DFT results

At the PET-OMat-S (machine-learned potential) level, Hf5Ru4In in P4/mmm, #123 shows a formation energy of -0.63 eV/atom.
According to PET-OMAD-S (machine-learned potential), Zn3CdHg4Te8 in Cm has a formation energy of -0.25 eV/atom.
At the MS-PBEl level, a sheet of HfZrS2Te2 in C2/m (1 layer) (remark: doubtful: it includes the strain energy of another functional's geometry) shows a formation energy of -1.21 eV/atom.
According to DFT (r2SCAN), W4Co8Ni3Pt in I4/mmm has a formation energy of 0.11 eV/atom.